First-principles data

Formula & System & Method & Result \\
\hline
Ca,W co-doped antipolar orthorhombic Pbca HfO$_{2}$ with 6.25% Ca and 6.25% W on the cation sites & stress-free, one quasi-random Hf28Ca2W2O64 cell & r2SCAN+rVV10 & effective coordination number of Ca 6.8; mean bond length of Ca 2.295 Å; effective coordination number of Hf 6.7; mean bond length of Hf 2.130 Å; effective coordination number of W 6.6; mean bond length of W 1.983 Å \\
non-polar orthorhombic (Pbcn) Hf0.5Zr0.5O2 with Ca on 3.12% of the cation sites and Ta on 6.25% of the cation sites & stress-free, one quasi-random Zr15Hf14Ta2CaO64 cell & r2SCAN+rVV10 & effective coordination number of Ca 5.9; mean bond length of Ca 2.257 Å; effective coordination number of O 2.8; mean bond length of O 2.081 Å \\
Hf$_{0.25}$Zr$_{0.75}$O$_{2}$ (polar orthorhombic Pca2₁) doped with Ca on 6.25% of the cation sublattice and charge-balanced by vacancies on 3.12% of O sites & stress-free, one quasi-random Zr23Hf7Ca2O62 cell & r2SCAN+rVV10 & effective coordination number of Ca 5.9; mean bond length of Ca 2.310 Å; effective coordination number of Zr 6.5; mean bond length of Zr 2.139 Å; effective coordination number of Hf 6.6; mean bond length of Hf 2.125 Å \\